[SOGGA] Rh2Ni3 in I4/mmm: magnetic moment per atom = 0.21 μB per atom